Simulation summary

Calculations on the (112̄0) surface of rhombohedral Mg₄SeTe₃ (space group R3m, rhombohedral) (film thickness 4.5 Å) with DFT-PBEsol yield a conduction band minimum below the vacuum level of 3.16 eV.

Calculations on the (100) surface of tetragonal Rb₂TiCl₄Br₂ (space group I4/mmm, tetragonal) (film thickness 10.7 Å) with DFT-PBEsol yield a conduction band minimum below the vacuum level of 4.84 eV.